Computed values

VFe2Co in P4/mmm, +1.5% uniaxial strain along [100], other dimensions held by GGA-PBEsol (remark: doubtful) => average nearest-neighbor distance 2.451 Å, minimum first-shell coordination distance d_min of Co 2.453 Å, longest Co–neighbour distance in the first coordination sphere 2.906 Å
orthorhombic Ag-Zn-Sn compound Ag3Zn3Sn2 in Pmm2, no. 25, +2.25% [010]/[001] shear strain by GGA-PBE => average nearest-neighbor distance 2.828 Å, minimum first-shell coordination distance d_min of Ag 2.740 Å, longest Ag–neighbour distance in the first coordination sphere 3.346 Å
Nb3WS4Se4, two-dimensional crystal, uniaxial ΔL/L0 = +2% along the in-plane direction orthogonal to a shortest lattice vector by DFT-LDA => average nearest-neighbor distance 2.455 Å, separation of the outermost nuclei along the surface normal 3.312 Å, minimum first-shell coordination distance d_min of S 2.397 Å, longest S–neighbour distance in the first coordination sphere 2.457 Å, resulting in-plane strain in the transverse direction -0.558 %
tetragonal vanadium nitride V2N in I4_1/amd, no. 141, +1.12% [110]/[001] shear strain by GGA-PBEsol => average nearest-neighbor distance 1.928 Å, minimum first-shell coordination distance d_min of N 1.928 Å, longest N–neighbour distance in the first coordination sphere 1.985 Å
Sc4AlGaN6 in C2, on the lattice of Sc4AlInN6 by GGA-PBE => average nearest-neighbor distance 2.200 Å, average Ga-site bond length (6 nearest neighbors) 2.238 Å
Pb2SnNb3O9 in P-3m1, +1.6% biaxial strain in the (0001) plane, other dimensions held by r²SCAN => average nearest-neighbor distance 2.209 Å, minimum first-shell coordination distance d_min of Sn 2.872 Å, longest Sn–neighbour distance in the first coordination sphere 2.920 Å
Al4PAs3 in P-43m, +2% uniaxial strain along [001], other dimensions held by GGA-PBEsol => average nearest-neighbor distance 2.431 Å, minimum first-shell coordination distance d_min of Al 2.410 Å, longest Al–neighbour distance in the first coordination sphere 2.468 Å
KLaCrO3 in Imm2, on the lattice of KYCrO3 by GGA-PBEsol => average nearest-neighbor distance 2.056 Å, average La-site bond length (7 nearest neighbors) 2.482 Å
orthorhombic barium silicide Ba2Si3 in Imm2, no. 44, at the lattice parameters of Ba2Ge3 by GGA-PBEsol => average nearest-neighbor distance 2.784 Å, mean first-shell distance ⟨R⟩ for the Si site 2.386 Å
monoclinic ordered NbAs0.25P0.75 in C2, no. 5, (001) in-plane biaxial strain of +1.6%, no out-of-plane cell relaxation by GGA-PBEsol => average nearest-neighbor distance 2.542 Å, minimum first-shell coordination distance d_min of As 2.570 Å, longest As–neighbour distance in the first coordination sphere 2.602 Å
orthorhombic ordered ZrS1.5Te0.5 in Pmn2_1, no. 31, at the lattice parameters of Mo2S3Te by rev-vdW-DF2 => average nearest-neighbor distance 2.539 Å, average Zr-site bond length (6 nearest neighbors) 2.615 Å
MoSSe, two-dimensional crystal by GGA-PBEsol => average nearest-neighbor distance 2.448 Å, separation of the outermost nuclei along the surface normal 3.336 Å, lattice constant a 3.163 Å, average Mo-site bond length (6 nearest neighbors) 2.475 Å